Simulation summary

* YSc5AlN7 (Cm), neutral Sc vacancy (site 3 of 5), 42-atom cell, from the pure elements: r2SCAN meta-GGA formation energy 9.95 eV
* Ti₄Sn₂CP (#164), silicon atom occupying a carbon lattice site (Si(C)), 1 in 4: TM density of states within about 0.4 eV of the Fermi level 0.634 states/eV per atom